Calculated properties

According to RPBE, the (010) face of monoclinic HfO2 (5.2 Å film) has a CBM depth below vacuum of 1.9 eV. In the lab, HfO2 (phase not stated) shows an electron affinity of 2.7 eV.
At the RPBE level, In2PSb (P3m1) (under +0.5% of biaxial strain in the (0001) plane) shows an electronic DOS in a window of about ±0.4 eV centered on the Fermi energy of 0.045 states/eV per atom.